First-principles data

We ran TASK on Cr2Si2O7 (C2/m) and found that its theoretical difference between the minimum direct gap and the fundamental gap with the TASK functional is 0.08 eV.